We ran LAK on yttrium on hafnium's site in a stack of monoclinic HfO$_{2}$(010) sandwiched between Mo(110) electrodes (2.6 Å from the electrode's outer plane at interface 1, at a site bonded to 1 Mo + 5 O, 9.4×10¹³ per cm²) (remark: one site in one model; only its sign was checked against measurements) and found that its shift of the electron barrier (positive if the effective work function rises) is 0.09 eV. When Si replacing Zr in the TiN(001) / a-ZrO$_{2}$ / TiN(001) stack with 5.2 O atoms per nm² in excess (2.5 Å from the electrode's outer plane at interface 1, at a site bonded to 1 N + 6 O, 8.6×10¹³ per cm²) is calculated with GGA-PBEsol (remark: one site in one model; includes a wider rearrangement of the stack; only its sign was checked against measurements), the shift of the electron barrier (positive if the effective work function rises) is -0.02 eV.